{"compound": "Hf3 O8 W1", "space_group": "Cmmm", "method": "PBE", "formation energy [eV/atom]": -2.92}
{"compound": "Al3 As1 In1 Sb3", "space_group": "R3m", "method": "revPBE+D3(BJ)", "remark": "doubtful: it includes the strain energy of another functional's geometry", "formation energy [eV/atom]": -0.06}
{"compound": "Al1 As1 B3 N2 P1", "space_group": "Cm", "method": "r2SCAN", "formation energy [eV/atom]": -0.24}
{"compound": "Sn2GeSe6", "space_group": "P-31m", "system": "sheet, 1 layer", "method": "PBE+D3(BJ)", "formation energy [eV/atom]": -0.19}